Calculated properties

Rh2Ga2Ge [P-3m1, no. 164], lattice parameters set to Co2Ga2Ge values by AM05 → density of states within about 0.2 eV of the Fermi energy 0.354 states/eV per atom
LaHf2Ga2 [I4/mmm] by DFT-r2SCAN → heat of formation -0.42 eV per atom
AgRuGa [Pmmm, no. 47] by LAK → density of states within about 0.2 eV of the Fermi energy 0.484 states/eV per atom
Hg4SSe2Te [P-4m2, no. 115] by DFT-PBEsol → bulk elastic modulus 51 GPa